DFT results

With r²SCAN+SOC, we obtain for Pb substituting for Mg (Pb_Mg) (14-fold site) in Ba-Mg-Ag compound Ba4Mg3Ag [P4/mmm] (on 1 of 12 sublattice sites) a density of states N(E) averaged over approximately EF ± 0.4 eV of 0.871 states/eV per atom.

With DFT (PBEsol), we obtain for TiPt2Cu [I4/mmm] a density of states N(E) averaged over approximately EF ± 0.4 eV of 0.415 states/eV per atom, an arithmetic mean of the Voigt and Reuss shear moduli of 99.75 GPa, an E_VRH of 261.8 GPa, an elastic modulus C11 of 314.2 GPa, an elastic modulus C12 of 196.2 GPa and an elastic modulus C13 of 186.5 GPa.

With DFT (PBEsol), we obtain for the Al-Mo-W compound Al2Mo3W2 [R-3m] a density of states N(E) averaged over approximately EF ± 0.4 eV of 0.817 states/eV per atom and an E_mix (ref. Al2W5 and Al2Mo5, both R-3m) of -38.79 meV/atom.

Calculations on VCo3 [Pm-3m] with N12 yield a density of states N(E) averaged over approximately EF ± 0.4 eV of 1.042 states/eV per atom.